Calculated properties

We ran r2SCAN+rVV10 on melt-quenched amorphous aluminum hafnium oxynitride (Hf/(Al+Hf) = 0.31, N/(N+O) = 0.2) (remark: a learned potential made the glass) and found that its electronic dielectric constant is 3.79 and its static permittivity εs is 13.5.
When melt-quenched amorphous Sb0.43Se0.57 is calculated with r2SCAN+rVV10 (remark: a learned potential made the glass), the vibrational specific heat (harmonic, T = 100 K) is 0.200 J/g·K, the vibrational specific heat (harmonic, T = 150 K) is 0.227 J/g·K, the vibrational specific heat (harmonic, T = 200 K) is 0.239 J/g·K, the vibrational specific heat (harmonic, T = 250 K) is 0.245 J/g·K, the vibrational specific heat (harmonic, T = 300 K) is 0.248 J/g·K and the vibrational specific heat (harmonic, T = 400 K) is 0.252 J/g·K.
When melt-quenched amorphous As0.14Te0.54S0.32 is calculated with r2SCAN+rVV10 (remark: a learned potential made the glass; this method failed its lab check; its conductivities tend to be low), the Allen–Feldman thermal conductivity κAF at 300 K is 0.144 W m-1 K-1 and the thermal diffusivity (300 K) is 0.115 mm²/s.
We ran r2SCAN+rVV10 on melt-quenched amorphous Si0.07Sb0.18Te0.7Se0.05 (remark: a learned potential made the glass; this method failed its lab check; its conductivities tend to be low) and found that its Allen–Feldman thermal conductivity κAF at 300 K is 0.137 W m-1 K-1 and its thermal diffusivity (300 K) is 0.121 mm²/s.
When europium on the aluminum site in melt-quenched amorphous Al–O (40 at.% Al and 60 at.% O) (mean over sites) is calculated with HSE06 (remark: this method missed its lab check; a learned potential made the glass; only 2 of 6 sites gave a value), the vertical defect level above Ev, charge state +1 to 0 is 2.57 eV and the vertical charge transition level below the CBM, charge +1 to 0 is 2.86 eV.
When silver at an interstitial site in melt-quenched amorphous Al–N (50 at.% Al and 50 at.% N) (mean over sites) is calculated with HSE06 (remark: this method failed its lab check in oxides; a learned potential made the glass; only 1 of 6 sites gave a value), the U_eff (q = +1) is 3.25 eV.
We ran r²SCAN on a-Mo0.72Ti0.16Y0.12 (remark: a learned potential made the glass; some cells are partly ordered) and found that its volumetric mass density is 8.12 g/cm3.
When amorphous Ta63Si24Ti13 oxide is calculated with r2SCAN+rVV10 (remark: a learned potential made the glass), the 300 K min. thermal conductivity (Cahill-Pohl) is 0.80 W m-1 K-1, the high-temperature minimum thermal conductivity (Cahill model) is 0.86 W m-1 K-1, the longitudinal sound velocity is 4.22 km/s and the vT is 2.37 km/s.
When melt-quenched amorphous Si0.7B0.3O1.85 is calculated with r²SCAN (remark: a learned potential made the glass), the ε(0) is 3.658.
We ran r2SCAN+rVV10 on amorphous Sb48Se52 (remark: a learned potential made the glass; this method failed its lab check; its conductivities tend to be low) and found that its Allen–Feldman thermal conductivity κAF at 300 K is 0.170 W m-1 K-1 and its thermal diffusivity (300 K) is 0.131 mm²/s.
When amorphous Al69Ba17Hf14 oxide is calculated with r2SCAN+rVV10 (remark: a learned potential made the glass), the average Z*(Al) is 2.66 e, the average Z*(Ba) is 2.66 e, the average Z*(Hf) is 4.32 e and the average Z*(O) is -1.95 e.
When carbon on the oxygen site in melt-quenched amorphous Si–N–O (40 at.% Si, 40 at.% N and 20 at.% O) is calculated with HSE06 (remark: this method missed its lab check in oxides; a learned potential made the glass; often inside a band), the standard deviation over sites of the vertical charge transition level above the VBM, charge +1 to +2 is 0.55 eV.
When amorphous Si61K30Na9 oxide is calculated with r2SCAN+rVV10 (remark: a learned potential made the glass), the average Z*(K) is 1.16 e, the average Z*(Na) is 1.04 e, the average Z*(O) is -1.59 e and the average Z*(Si) is 2.96 e.
We ran r²SCAN on a-Co0.66B0.28C0.06 (remark: a learned potential made the glass) and found that its volumetric mass density is 7.91 g/cm3.
We ran r2SCAN with HSE06's shift on melt-quenched amorphous Ge0.18As0.27Se0.55 (remark: a learned potential made the glass) and found that its refractive index (1550 nm) is 2.757.
We ran r2SCAN+rVV10 on melt-quenched amorphous Ge0.31Sb0.34Te0.35 (remark: a learned potential made the glass; this method failed its lab check; its conductivities tend to be low) and found that its Allen–Feldman thermal conductivity κAF at T = 600 K is 0.164 W m-1 K-1.